| compound | space group | system | method | remark | result |
|---|---|---|---|---|---|
| BeAg2SnTe4 | I-42m | (100) surface, 9.1 Å film | DFT (r2SCAN) | - | mean distance to the nearest neighbour 2.612 Å; distance between the film's outermost nuclei 9.055 Å; shortest distance between two atoms 2.490 Å |
| tetragonal Cr8Co | I4/mmm | - | MACE-MPA-0 (machine-learned potential) | - | elastic constant C44 99.82 GPa; highest zone-centre vibration of the computed cell 276.6 cm⁻¹; Poisson's ratio (Hill average) 0.246; longitudinal speed of sound in a polycrystal 6.537 km/s; transverse speed of sound in a polycrystal 3.796 km/s; elastic Debye temperature 553.2 K |
| tetragonal YbCuSb2 | P4/nmm | (101)-oriented surface, film thickness 11.7 Å | DFT (r2SCAN) | - | work function 4.6 eV |
| Ba2Mg2SiGe | Pmc21 | - | DFT (r2SCAN) | doubtful: the gap is so narrow that the bands may be inverted | mean electron effective mass 2.08 electron masses |
| cubic K2MnH6 | Fm-3m | (110)-oriented surface, film thickness 5.7 Å | r2SCAN+rVV10 | - | ionization potential 6.0 eV |
| rhombohedral Ga2Al5As4Sb3 | R3m | neutral point defect V_Sb (site 3 of 3), pure-element reservoirs, 42-atom supercell | DFT (r2SCAN) | doubtful | formation energy 3.1 eV |
| orthorhombic GaAlS3 | Pnma | (010)-oriented surface, film thickness 3.6 Å | hybrid DFT (HSE06) | - | mean distance to the nearest neighbour 2.212 Å; distance between the film's outermost nuclei 3.176 Å; shortest distance between two atoms 2.194 Å |
| trigonal MnNi3Ga2 | P-3m1 | - | PET-OMat-S (machine-learned potential) | - | bulk modulus 150 GPa |